{"formula": "wurtzite GaN", "sg": "P63mc", "case": "Ru on Ga's site, charge -1, spin 2, about Cs symmetry, nucleus: Ru with 4 N at 2.13 to 2.16 Å, part of the defect and with the most spin", "xc": "PBEsol on HSE06 geometries", "remark": "not checked against measurements; the ground state is unsure", "¹⁰¹Ru nuclear quadrupole coupling constant e²qQ/h [MHz]": 217}
{"formula": "α-Al2O3", "sg": "R-3c", "case": "Ru on Al's site, charge +1, spin 1, about C1 symmetry, nucleus: Ru with 6 O at 1.93 to 1.99 Å, part of the defect and with the most spin", "xc": "PBEsol on HSE06 geometries", "remark": "not checked against measurements", "¹⁰¹Ru nuclear quadrupole coupling constant e²qQ/h [MHz]": 224}